Calculated properties

| Formula | Theory | C-H bond length in the transition state (breaking bond) [Å] | Absolute value of the transition-state imaginary frequency, frozen slab [1/cm] | net charge on the adsorbate at the saddle point (Bader partitioning) [e] | ZPE(TS) − ZPE(reactant state) [eV] |
|---|---|---|---|---|---|
| transfer of one H atom from adsorbed C$_6$H$_6$ to the Ir(100) surface to leave adsorbed cyclo[CCHCHCHCHCH] | rev-vdW-DF2 | 1.55 | 844 | -0.17 | -0.17 |
| surface dissociation step CHCOH* + * → CCOH* + H* on Al/Ru-terminated RuAl(110) | rev-vdW-DF2 | 1.51 | 842 | -0.71 | -0.15 |
| C$_2$H$_5$* → CH$_3$CH* + H*, Al/Cu-terminated θ-CuAl$_2$(101) | rev-vdW-DF2 | 1.91 | 863 | -1.00 | -0.16 |
| surface reaction cyclo[CH$_2$CHCHCHCHCHCHCH](ads) → cyclo[CCHCH$_2$CHCHCHCHCH](ads) + H(ads) on Rh(100) | rev-vdW-DF2 | 1.66 | 788 | -0.36 | -0.19 |